Simulation summary

Formula; Case; Functional; Remark; Quadrupole coupling C_Q of ¹⁷O [MHz]
amorphous InGaZnO4 (cooled at 3 K/ps); "O atom (bonded to 3 Ga; 2.99 Å from the defect) at an O vacancy with one H 2.2 Å away (charge -1; as H on metal; the missing O was bonded to 1 In, 1 Ga and 2 Zn; the metals nearest to the vacant site are Ga at 1.7 Å, Zn at 1.8 Å, Zn at 2.3 Å, In at 2.4 Å and Zn at 2.9 Å)"; LAK on r2SCAN geometries; "such values missed their lab check; a learned potential made the glass; metals trap two of the electrons, and in HSE06 such forms are almost never as stable as charge +1"; 4.48